Compound	Theory	Remark	Valence offset (film less substrate) [eV]	Conduction offset (film less substrate) [eV]
Fm-3m MgO(100) on Amm2 La4O4Se3(100)	r2SCAN+rVV10 with HSE06 band edges	-	-1.62	2.84
P-43m Cu3TaS4(110) on Ia-3 Gd2O3(110)	r2SCAN+rVV10 with HSE06 band edges	4f levels left out	2.20	-0.347
cubic K2Pt(111)/TiO2(101) [P42/mnm] interface	r2SCAN+rVV10 with HSE06 band edges	-	2.67	1.12
hexagonal SrIn2P2(0001)/cubic BAs(111)B interface	r2SCAN+rVV10 with HSE06 band edges	-	0.202	-0.550